Computed values

| Formula | Space group | Case | Method | Volume [Å³ per atom] |
|---|---|---|---|---|
| Ga4SbAs3 | P-43m | - | GFN1-xTB (tight binding) | 25.3 |
| ScBi₂SbTe₆ | R3m | biaxially strained by +2.4% in the (0001) plane | PBE+D3(BJ) | 32.6 |